WC predicts that cubic Zn<sub>4</sub>Se<sub>5</sub>O<sub>3</sub> (P-43m) has a computed VBM–CBM gap of 0.00 eV. optPBE-vdW predicts that La on the Yb site in tetragonal In<sub>5</sub>RhYb (P4/mmm) (on 1 of 4 sublattice sites) (remark: doubtful) has an electronic density of states near the Fermi level (within about 0.4 eV) of 0.396 states/eV per atom.